DFT results

HSEsol gives In32Sn7TeS32 (space group P1) a magnetization M of 0.00 μB per atom.
r²SCAN predicts that tetragonal Ge2Si (space group #139) has a ρ of 4.15 g cm⁻³, an E_hull (compound itself excluded from the hull) of 112 meV atom⁻¹, an atomization energy per atom of 4.03 eV atom⁻¹ and a N(EF) of 0.01 per eV per atom.
HSE predicts that tetragonal Ta4VO5(AsO4)5 (space group #85) has a theoretical fundamental gap including spin–orbit effects of 3.55 eV.
r²SCAN gives a H_{i} center in cubic Fe3Pt (space group #223) a binding energy for single-H insertion of -0.45 eV, a change in cell volume induced by one extra hydrogen atom of 2.2 Å³, a Δμ_tot of the cell upon incorporation of a single H atom of -0.33 μ_B and a decrease in total magnetic moment on adding one H atom of 0.33 μ_B.
r²SCAN gives tetragonal Sr2Ho3Ir4Ge10 (space group #127) (face: (1 0 0), rich: Ge) a minimum surface energy among (100) terminations at the Ge-rich end of the chemical potential range of 0.99 J m-2.
HSE06, as a correction to r2SCAN+rVV10 gives the (0001) facet of rhombohedral Mg10ZnO10(OH)F (space group #166) (against: CdTe) an IP_HSE06 of 8.59 eV and a HSE06 electron affinity of 3.48 eV.
r2SCAN+rVV10 predicts that orthorhombic Ta3Pd6Hg2 (space group #71) has a heat of formation of -0.36 eV atom⁻¹.
r2SCAN+rVV10 predicts that monoclinic PbBi2CdMn4Al2O16 (space group #6) has a theoretical band gap of 1.57 eV.
r²SCAN predicts that cubic YIrSi (space group #198) has a heat of formation of -1.08 eV atom⁻¹.
r²SCAN predicts that monoclinic SrYAgS3 (space group #12) has a magnetization M of 0.00 μB per atom.
r²SCAN predicts that the (01-11) facet of trigonal Pt2Ga3 (space group #164) has a WF of 4.47 eV.
r²SCAN gives cubic MgMnSc4Te8 (space group #216) (remark: the magnetic order is undecided) a site magnetic moment (max.) of 4.40 μ_B, a μ_0M_s of 0.13 T and a ferromagnetic stabilization energy relative to the lowest competing magnetic order of -3 meV per magnetic atom.